Calculated properties

- diamond (carbon), Be(C)-B(C) pair, charge-state-specific ground-state geometry: HSE06 ΔEf (q = 0) at a hydrostatic volume change ΔV/V0 = -1.5% 267 meV, ΔEf (q = 0) at a hydrostatic volume change ΔV/V0 = +1.5% -267 meV, strain-induced change in formation energy of the defect in charge state 0, most favourable orientation, (001) biaxial strain of -2% 456 meV, strain-induced change in formation energy of the defect in charge state 0, most favourable orientation, (001) biaxial strain of +2% -748 meV, strain-induced shift in formation energy for the lowest-energy defect orientation, uniaxial stress along [110], -1% strain, q = 0 88 meV, strain-induced shift in formation energy for the lowest-energy defect orientation, uniaxial stress along [110], +1% strain, q = 0 -247 meV
- m-hafnium oxide, Nb(Hf)-F(O) pair, charge-state-specific ground-state geometry: HSE06 (remark: the supercell may bias an open shell's anisotropy; not checked against measurements) hydrostatic strain-induced shift in formation energy for charge state q = +1 at ΔV/V = -1.5%, with EF at the valence band maximum -31 meV, hydrostatic strain-induced shift in formation energy for charge state q = +1 at ΔV/V = +1.5%, with EF at the valence band maximum 18 meV, change in defect formation energy at -2% biaxial strain in the (001) plane for charge state +1, with the Fermi level at the VBM -124 meV, change in defect formation energy at +2% biaxial strain in the (001) plane for charge state +1, with the Fermi level at the VBM 36 meV, formation energy relative to the unstrained crystal at -1% strain under [100] uniaxial stress, charge +1, Fermi energy at the valence band edge -29 meV, formation energy relative to the unstrained crystal at +1% strain under [100] uniaxial stress, charge +1, Fermi energy at the valence band edge 25 meV
- α-alumina, Ga(Al)-C(Al) pair, charge-state-specific ground-state geometry: HSE06 (remark: the supercell may bias an open shell's anisotropy; not checked against measurements) hydrostatic strain-induced shift in formation energy for charge state q = +3 at ΔV/V = -1.5%, with EF at the valence band maximum 210 meV, hydrostatic strain-induced shift in formation energy for charge state q = +3 at ΔV/V = +1.5%, with EF at the valence band maximum -217 meV, change in defect formation energy at -2% biaxial strain in the (001) plane for charge state +3, with the Fermi level at the VBM 392 meV, change in defect formation energy at +2% biaxial strain in the (001) plane for charge state +3, with the Fermi level at the VBM 132 meV, formation enthalpy change of the defect in charge state +3 with uniaxial loading along [100] to -1% strain, preferred orientation, Fermi energy at the valence-band edge 67 meV, formation enthalpy change of the defect in charge state +3 with uniaxial loading along [100] to +1% strain, preferred orientation, Fermi energy at the valence-band edge 25 meV
- HfZrO₄ (HZO) (space group Pc, No. 7), Y(Hf)-La(Hf) pair, ordered alloy, lowest-energy configuration for each charge state: HSE06 (remark: not checked against measurements) ΔEf (q = 0) at a hydrostatic volume change ΔV/V0 = -1.5% 410 meV, ΔEf (q = 0) at a hydrostatic volume change ΔV/V0 = +1.5% -400 meV, ΔE_form (-2% biaxial strain, (001) plane, q = 0) 665 meV, ΔE_form (+2% biaxial strain, (001) plane, q = 0) -627 meV, ΔE^f (q = 0, σ ∥ [100], ε = -1%) 127 meV, ΔE^f (q = 0, σ ∥ [100], ε = +1%) -125 meV
- wurtzite gallium nitride (space group P6₃mc, No. 186), Liᵢ-Mn(Ga) pair, charge-state-specific ground-state geometry: HSE06 (remark: not checked against measurements) ΔEf (q = 0) at a hydrostatic volume change ΔV/V0 = -1.5% 154 meV, ΔEf (q = 0) at a hydrostatic volume change ΔV/V0 = +1.5% -152 meV, ΔE_form (-2% biaxial strain, (001) plane, q = 0) 335 meV, ΔE_form (+2% biaxial strain, (001) plane, q = 0) -342 meV, strain-induced shift in formation energy for the lowest-energy defect orientation, uniaxial stress along [100], -1% strain, q = 0 48 meV, strain-induced shift in formation energy for the lowest-energy defect orientation, uniaxial stress along [100], +1% strain, q = 0 -63 meV